DFT results

compound, space group, system, method, remark, result
β-Mg3As2, P-3m1, "+2% biaxial strain in the (10-10) plane, other dimensions held", PBE, -, hole effective mass mh* harmonically averaged over directions 0.156 m_0
Mg4Hg2SeSTe4, #5, -, revTPSS, -, hole effective mass mh* harmonically averaged over directions 0.325 m_0
potassium dichloroargentate, #164, lattice parameters set to RbAgCl2 values, PBE, -, hole effective mass mh* harmonically averaged over directions 1.675 m_0
SnSi5Ge6, #6, "+1.6% uniaxial deformation along [100], cell otherwise fixed", LDA, doubtful: the gap is so narrow that the bands may be inverted, hole effective mass mh* harmonically averaged over directions 0.112 m_0
Sc2AlN3, #71, under biaxial strain of +1% in the (001) plane, PBEsol, -, hole effective mass mh* harmonically averaged over directions 0.405 m_0; energy difference ΔE with respect to the unstrained lattice 3.193 meV atom⁻¹; mean in-plane stress σ∥ (positive = tensile) 4.915 GPa
RbSnBr3, Pm-3m, -, PBEsol, doubtful: the gap is so narrow that the bands may be inverted, hole effective mass mh* harmonically averaged over directions 0.024 m_0
alpha-AlF3, R-3c, -, WC, doubtful, hole effective mass mh* harmonically averaged over directions 3.166 m_0
Li2SnWS6, #146, -, PBE, doubtful, hole effective mass mh* harmonically averaged over directions 0.483 m_0
lithium nitride hydride, #88, under biaxial strain of +2% in the (100) plane, PBE, -, hole effective mass mh* harmonically averaged over directions 2.364 m_0
CsKTeCl6, F-43m, +2% uniaxial strain along [110], PBE, doubtful, hole effective mass mh* harmonically averaged over directions 2.502 m_0
BeZn3S4, P3m1, -, PBE, -, hole effective mass mh* harmonically averaged over directions 0.496 m_0; VRH shear modulus G 37.70 GPa; Young's modulus E in the Hill approximation 97.89 GPa; elastic stiffness c11 130.6 GPa; elastic stiffness c12 58.31 GPa
Hf4Zr2SiGeO16, #115, -, PBE, -, hole effective mass mh* harmonically averaged over directions 3.217 m_0